We ran r2SCAN with a full core hole on an O atom (neighbours Ga at 1.85 Å (which has 4 O), Zn at 1.94 Å (4 O), Zn at 2.09 Å (4 O), Zn at 2.14 Å (2 O); 2.93 Å from the defect) at an O vacancy (charge 0; the missing O was bonded to 1 Ga and 2 Zn; nearest metals Zn at 1.3 Å, Ga at 1.8 Å, Zn at 2.8 Å, Ga at 3.0 Å and Zn at 3.1 Å) in amorphous Ga-Zn oxide (Ga:Zn = 2:1) (remark: such values missed their lab check; a learned potential made the glass; includes a lasting rearrangement of the glass) and found that its O K-edge XAS onset shift vs. the same atom in the defect-free structure is 0.05 eV and its O K-edge absorption centroid shift relative to the same atom without the defect is -0.24 eV. When the etch step (*Sb)2(*SbH)GaBr → the surface without it + GaBr(g) (GaBr leaving; once the site has reacted with 1 HBr) on bare GaSb(110) (1.58 nm² cell) is calculated with rev-vdW-DF2//r2SCAN+rVV10 (remark: not checked against measurements), the ΔEr for forming the separated products is 1.57 eV and the desorption energy of the product molecule is 0.87 eV. We ran DFT-r2SCAN on an O atom (bonded to 3 Ga; 3.90 Å from the defect) at interstitial H (charge +1; as a hydroxyl; nearest metals Ga at 2.4 Å, Ga at 2.4 Å, Ga at 2.6 Å, Ga at 2.7 Å and Ga at 3.4 Å) in Ga₂O₃ (amorphous) (remark: not checked against measurements; a learned potential made the glass; without the cell's charged background, about 0.2 eV higher per unit of positive charge; with the core hole its sign may differ) and found that its initial-state O 1s core-level shift (CLS) from the mean O binding energy in the defect-free film is 0.20 eV and its initial-state O 1s core-level shift (CLS) from the same atom's binding energy in the pristine structure is 0.35 eV. When the surface reaction SiH₂Cl₂* → SiH₂Cl* + Cl* on silicon-terminated NbSi₂(101̄2) precovered with 7.8 CH₃O/nm² (1.53 nm² cell) is calculated with harmonic transition-state theory on r2SCAN+rVV10//rev-vdW-DF2 (remark: the same calculation in rev-vdW-DF2 missed its lab check on clean surfaces' barriers; the surface itself rearranges; an adsorbed state may be short-lived; it may split as it lands; the layer rearranges into a higher form than its reference, and a lower one may exist; only an estimate, as no saddle converged; further bonds break past the saddle), the log10 of the rate constant of the forward reaction in s⁻¹ at 200 °C is -6.1, the log10 of the rate constant of the forward reaction in s⁻¹ at 300 °C is -3.2 and the log10 of the rate constant of the forward reaction in s⁻¹ at 400 °C is -1.2. We ran ωB97M-V/C-PCM//B3LYP-D4 on the aqueous cleavage of the Si-O bond of Si(CH=CH2)(CH3)2-OSiH3 (a cluster model of a silylated oxide or low-k film) by HF (3 further explicit waters, etchant at 1 mol/L, associative path) (remark: this method missed its lab check; in ωB97M-V/SMD it lies below a neighboring minimum, so is no barrier from that side) and found that its ΔG(TS2, Si–O cleavage + 2 H transfers) vs. separated reactants at 25 °C is 105.5 kJ mol⁻¹. When SnSSe/ZrS₂ heterobilayer (top/bottom) in AbC/CaB stacking, upper layer Se-Sn-S bottom to top (sites lettered from the bottom, anions in capitals, strained to a common lattice) is calculated with HSE06-D3(BJ) on r2SCAN+rVV10 geometries (remark: not checked against measurements; sensitive to the layer spacing, which this method didn't relax), the bilayer energy minus that of the AbC AbC stacking sequence is 113.83 meV per unit cell. When ZnO (space group P6₃mc) (wurtzite structure, in compression along [10-10], other stresses relaxed) is calculated with DFT-r2SCAN, the d(Zn–O) of the most stretched bond at compressive strain εc = 10% is 1.971 angstrom, the d(Zn–O) of the most stretched bond at compressive strain εc = 12% is 1.974 angstrom, the d(Zn–O) of the most stretched bond at compressive strain εc = 14% is 1.980 angstrom, the d(Zn–O) of the most stretched bond at compressive strain εc = 16% is 1.989 angstrom and the d(Zn–O) of the most stretched bond at compressive strain εc = 18% is 2.009 angstrom. When the gas-phase reaction NiCl₂ + HBr → NiBrCl + HCl is calculated with transition-state theory with Eckart tunneling on PW6B95-D3(BJ)//ωB97X-D3(BJ) (remark: the same calculation in ωB97M-V missed its lab check on rates; overstated, as the saddle lies below the reactants), the base-10 logarithm of the limiting high-pressure rate constant k∞ in cm³ molecule⁻¹ s⁻¹ at 100 °C is -9.5, the base-10 logarithm of the limiting high-pressure rate constant k∞ in cm³ molecule⁻¹ s⁻¹ at 200 °C is -9.6, the base-10 logarithm of the limiting high-pressure rate constant k∞ in cm³ molecule⁻¹ s⁻¹ at 300 °C is -9.8 and the base-10 logarithm of the limiting high-pressure rate constant k∞ in cm³ molecule⁻¹ s⁻¹ at 400 °C is -9.9. When an ordered monolayer of the carboxylic acid C7H5F9O2 (R-COOH → RCOO* + ½ H2, R = 1H,1H,2H,2H-perfluorohexyl) on unfunctionalized NiAl(110) (3.46 molecules per nm², 2 per cell) is calculated with optB88-vdW on rev-vdW-DF2 geometries (remark: this kind of calculation missed its lab check; such changes were mostly too negative; noisy by about 0.05 eV), the WF shift vs. uncoated substrate is -0.15 eV. We ran r2SCAN on r2SCAN+rVV10 geometries on the reaction W-O + H2S → W-SH + H-O of one molecule with one W-O bond in amorphous phase of WO₃ (at one 1.7 Å bond picked for a low product, with the attacked W bonded to 4 O, and the leaving O to 1 W) (remark: the same calculation in r2SCAN+rVV10 missed its lab check on reaction energies; a learned potential made the glass; its cells are open ones, with large voids; the search is unsure in glasses with a metal; the attacked bond doesn't fully break) and found that its E(product) − E(empty glass) − E(free molecule) is -0.74 eV. When a Zn atom (with a share of the trapped electrons; neighbours O at 1.99, 2.05 and 2.17 Å; nearest metal Zn at 2.42 Å; 4.03 Å from the defect) at interstitial H (charge -1; as a hydroxyl; nearest metals Zn at 2.5 Å, Zn at 2.5 Å, Zn at 3.3 Å, Zn at 3.4 Å and Zn at 3.6 Å) in amorphous Ga-Zn oxide (Ga:Zn = 1:5) is calculated with DFT-r2SCAN (remark: a learned potential made the glass; it may ionize in a larger cell; metals trap two of the electrons, and in HSE06 such forms are almost never as stable as charge +1), the excess s-electron population in the atomic sphere over that of the same atom in the absence of the defect is 0.10. When an Ag interstitial (Agᵢ) in cristobalite-like GeSe₂ (space group I4̄2d) is calculated with DD-RSH-CAM (remark: a lower state may be missing; a further charge may be stable; this method missed its lab check), the most positive stable charge is 1 e. When the etch step (*Si)2SiI2 + I(g) → (*Si)SiI3 + *Si• (I• breaking the Si-Si back bond; once the site has reacted with 1 HI) on Si(111) terminated with one H per outermost Si atom (1.15 nm² cell) is calculated with HSE06-D3(BJ)//r2SCAN+rVV10 (remark: not checked against measurements; the path was followed in a higher electronic state; without the halogen atom's spin-orbit coupling), the energy change from the separated reactants to the product is -0.44 eV. When the band of the O-H stretch of weakly hydrogen-bonded OH bonded to Ga (one mode per cell) at the reacting site before the step O-H* + Si2Cl6 → O-Si(SiCl3)Cl2* + HCl (SiCl3 = trichlorosilyl) on InGaZnO₄ (amorphous, surface OH: 6.9 nm⁻²) (1.2 nm² cell) is calculated with r2SCAN+rVV10 (remark: not checked against measurements; one small patch, and a learned potential made the glass), the absolute IR intensity A per cell (E-field perpendicular to the surface) is 1.0 km/mol. We ran PBEsol with a finer k-mesh on r2SCAN+rVV10 geometries on a shorted capacitor of polar (Pca21) HfO2 (001) between Mo(110) electrodes (8 cation planes thick, bcc Mo strained to fit the film, abrupt single-domain model, polarization counted from cubic fluorite, with 1/2 O added and 1/2 H added for each outermost cation at its top interface, polarized toward the top interface) (remark: not checked against measurements; includes any change in the interface's reconstruction) and found that its reaction energy for hydroxylating the stoichiometric interface from O₂ and H₂ at 0 K, uncorrected is -4.54 eV per OH added. When a freestanding (010) thin film (t = 1.21 nm) of PdSi (space group Pnma) (7 atomic layers, 300 K, current along [001]) is calculated with PBEsol on rescaled r2SCAN geometries (remark: not checked against measurements), the ballistic electrical conductance per unit width with a rigid -0.2 eV shift of the Fermi level is 5.23 G₀/nm, the ballistic electrical conductance per unit width with a rigid -0.1 eV shift of the Fermi level is 6.03 G₀/nm, the ballistic electrical conductance per unit width with a rigid +0.1 eV shift of the Fermi level is 5.97 G₀/nm and the ballistic electrical conductance per unit width with a rigid +0.2 eV shift of the Fermi level is 5.98 G₀/nm. We ran DFT-r2SCAN on a freestanding (110) thin film (t = 1.46 nm) of PtAl₂ (space group Fm3̄m) (7 atomic layers, 300 K, current along [1-10]) (remark: not checked against measurements) and found that its width-normalized ballistic conductance is 13.0 G₀/nm, its conductance per unit cross-section in the ballistic limit is 0.692 ×10¹⁵ S/m², its ballistic conductance per unit area normalised by its bulk value is 0.777 and its σ/σ_bulk in the constant relaxation time approximation with τ = τ_bulk is 0.593. We ran r2SCAN ΔSCF on an O atom (of a hydroxyl; neighbours In at 2.13 Å (which has 6 O), In at 2.16 Å (6 O); H at 0.985 Å; 0.98 Å from the defect) at interstitial H (charge +1; as a hydroxyl; nearest metals In at 2.5 Å, In at 2.6 Å, In at 2.7 Å, In at 2.7 Å and Ga at 3.2 Å) in amorphous In-Ga-O with In:Ga = 2:1 (remark: a learned potential made the glass; without the cell's charged background, about 0.2 eV higher per unit of positive charge) and found that its EB(O 1s) − ⟨EB(O 1s, defect-free film)⟩ is 1.07 eV. We ran DFT-r2SCAN on C on O's site next to Y on Zr's site in HfZrO4 (space group Pc) (an ordered alloy, in its lowest form at each charge) (remark: the supercell may bias an open shell's anisotropy; not checked against measurements) and found that its sensitivity of the defect formation energy to biaxial tensile strain in the (001) plane, charge state +2, electron chemical potential at the VBM is -208 meV/% and its dE^f/dε under [100] uniaxial tension, charge state +2, EF = EV is -63 meV/%. We ran DD-PBE0 on HSE06 geometries on the H–B complex (Hᵢ–B_{Ga}) in ZB GaAs (charge 0, spin 1/2, about C3v symmetry, nucleus: Ga with 4 As at 2.43 to 2.45 Å, 2.43 Å from the atom with the most spin, mean of 3 alike) and found that its spin-up minus spin-down electron count in the atom's Voronoi cell is 0.010 electrons. When the band of the N-H stretch of NH bonded to three Ti (7 modes per cell) at the reacting site before the step N-H* + MoO2Cl2 → N-MoO2Cl* + HCl on TiN(111) with a full layer of NH in place of the next N layer (0.9 nm² cell) is calculated with r2SCAN+rVV10 (remark: not checked against measurements; an idealized termination), the absolute IR intensity A per cell (E-field perpendicular to the surface) is 3.3 km/mol. When an ordered alloy with As on 1 of 16 Mo sites in Mo (space group Im-3m) (neutral Mo15As cell of symmetry Pm-3m, in tension along [100], other stresses relaxed) is calculated with DFT-PBEsol, the true stress in tension at 13.8% strain is 23.6 GPa and the true stress in tension at 15% strain is 22.6 GPa. We ran RPBE//rev-vdW-DF2 on the dissociation of adsorbed SiH₃CH₃ into adsorbed SiH₂CH₃ and adsorbed H on the Si-terminated (011) surface of IrSi (b < a < c setting) precovered with 7.6 Si per nm² (1.57 nm² cell) (remark: the reactant is unbound in this method, so this means little) and found that its activation barrier relative to the adsorbed reactant is 0.35 eV. When a free-standing [100] nanowire (d = 1.02 nm) of Nb₃Al (space group Pm3̄n) (24 atoms per repeat, as Al6Nb18) is calculated with RPBE on rescaled r2SCAN geometries (remark: this method missed its lab check on elements' work functions), the work function Φ is 3.78 eV. We ran r2SCAN-D4//ωB97X-D3(BJ) on the gas-phase abstraction Ti(CH3CH(CH3)O)4 + OH → Ti(CH3CH(CH3)O)3(CH3C(CH3)O) + H2O (remark: the same calculation in ωB97M-V missed its lab check on transition metals' reaction enthalpies) and found that its ΔH of reaction at 298 K is -127.8 kJ mol⁻¹. When diffusion of the interstitial O along the coincidence interface of tetragonal MoSi2(110) with two sheets of graphene (matched at 4:13 surface cells, rotated by 13.9°, graphene strained by 2.1% and 1.8%) is calculated with r2SCAN+rVV10 (remark: the same calculation in r2SCAN missed its lab check; an idealized interface), the migration energy barrier in the [1̄11] direction is 0.59 eV, the in-plane hopping barrier perpendicular to [1̄11] is 0.59 eV, the minimum migration barrier over directions, relative to the bulk value is -0.27 eV and the migration barrier in the easiest direction minus the bulk's, plus the segregation energy is -4.65 eV. When the band of the Si-O stretch of OH bonded to Si (mixed with the bend of OH bonded to Si; motion of the slab's own bonds; the higher in wavenumber of 2 such; 2 modes per cell) at the reacting site before the step O-H* + (O)2MoCl3* → (O)3MoCl2* + HCl (earlier: MoCl5 binds at O-H and loses Cl as HCl, then the grafted group loses Cl as HCl to another O-H) on SiO₂ (amorphous, surface OH: 4.1 nm⁻²) (1.5 nm² cell) is calculated with rev-vdW-DF2 (remark: not checked against measurements; one small patch, and a learned potential made the glass), the absolute IR intensity A per cell (E-field perpendicular to the surface) is 21 km/mol. We ran DD-r2SCAN on the vacancy–F complex (V_{O}–F_{O}) in bromellite (BeO) (in its lowest form at each charge) (remark: not checked against measurements) and found that its lowest diagonal component of the elastic dipole tensor in its principal axes, for charge state +1 and a Fermi level at the valence band edge (positive if it swells the crystal) is -3.0 eV, its intermediate principal value of the elastic dipole tensor (positive = expansive) for charge state +1, Fermi level at the VBM is -1.8 eV and its P1 in the +1 charge state for EF = Ev (elastic dipole principal values ordered P1 ≥ P2 ≥ P3, positive for dilatation of the crystal) is 5.5 eV. We ran DFT-HSE06 on the As-for-Si substitution at an undercoordinated Si site (three Si–N back bonds, one dangling bond) near the interface in SiO₂-capped Si₃N₄ (6.8 Å into the amorphous Si3N4 from interface 1) (remark: one site in one model; the glass itself may hold the carrier; this method missed its lab check) and found that its ε(+2/0) − E_VBM, a-Si₃N₄ is 0.51 eV. We ran DD-r2SCAN on Rh substituting for In (Rh_{In}) in zinc-blende InP (net spin 2 μB at charge 0 and 3 μB at charge -1) (remark: the spin is unsure; such values missed their lab check) and found that its relaxation energy in charge state 0, from the equilibrium geometry of charge state -1 is 0.17 eV, its Huang–Rhys factor for lattice relaxation after the charge-state change -1 → 0, evaluated in charge state 0 is 11, its effective phonon energy ħΩ in charge state 0, along the 0/-1 configuration coordinate is 15 meV, its relaxation energy in charge state -1, from the equilibrium geometry of charge state 0 is 0.18 eV, its Huang–Rhys factor for lattice relaxation after the charge-state change 0 → -1, evaluated in charge state -1 is 11 and its effective phonon energy ħΩ in charge state -1, along the 0/-1 configuration coordinate is 15 meV. When an O atom (bonded to 1 In, 1 Ga and 1 Zn; 3.15 Å from the defect) at an O vacancy holding two H (charge +2; as one H on metal and a hydroxyl; the missing O was bonded to 2 In, 1 Ga and 1 Zn; nearest metals Zn at 2.0 Å, In at 2.2 Å, In at 2.3 Å, Ga at 2.5 Å and In at 3.4 Å) in amorphous In-Ga-Zn-O (In:Ga:Zn = 1:2:1) is calculated with LAK on r2SCAN geometries (remark: such values missed their lab check; a learned potential made the glass), the C_Q (e²qQ/h) of ¹⁷O is 3.35 MHz. We ran LAK on r2SCAN geometries on an O atom (bonded to 1 In, 1 Ga and 1 Zn; 3.85 Å from the defect) at interstitial H (charge -1; as a hydroxyl; nearest metals Ga at 2.3 Å, Zn at 2.4 Å, In at 3.0 Å, Ga at 3.1 Å and In at 3.1 Å) in amorphous In-Ga-Zn-O (In:Ga:Zn = 1:1:2) (remark: such values missed their lab check; a learned potential made the glass; it may ionize in a larger cell; metals trap two of the electrons, and in HSE06 such forms are almost never as stable as charge +1) and found that its C_Q (e²qQ/h) of ¹⁷O is 3.50 MHz.